Computed values

SiH2 adsorbed on Si(100)-(2×1), with one Cl on each dimer atom, coverage 0.85 per nm², intact by r2SCAN+rVV10 (remark: at best metastable, as a reacted form is lower in r2SCAN+rVV10) → shortest adsorbate–surface Si–Cl distance 2.54 Å, largest Si-H bond length change, adsorbed minus free molecule -0.027 Å